Computed values

Within PBEsol on HSE06 geometries, an Al vacancy (V(Al)) in theta-alumina (charge -2, spin 1/2, on the Al site with 4 O at a mean 1.77 Å, about Cs symmetry, nucleus: Al with 4 O at 1.75 to 1.77 Å, 4.31 Å from the atom with the most spin, mean of 2 alike) (remark: the sign means little, as η is near 1) is found to have an e²qQ/h of ²⁷Al of 5.46 MHz.
Within DD-PBE0 on HSE06 geometries, an Al antisite on the N site (Al(N)) in 2H-aluminum nitride (charge 0, spin 1, about C3v symmetry, nucleus: Al with 4 N at 1.87 to 1.90 Å, 4.88 Å from the atom with the most spin, mean of 6 alike) is found to have an e²qQ/h of ²⁷Al of 2.71 MHz and a Voronoi atomic spin population ρ of 0.007 electrons.